DFT results

## rhombohedral SrPdF₆ [R3̄]
N12 results
remark: doubtful
m_e*: 3.25 m_e

## CsTlSe [P4/nmm]
sX-LDA results
mean atomic volume: 36.3 Å³ per atom